## tetragonal Pb1 Te2 Zn1 in P-4m2
BLYP results
remark: doubtful: the cell and its end members may not have kept one structure
energy of mixing from ZnTe and PbTe in the F-43m structure: 67.97 meV/atom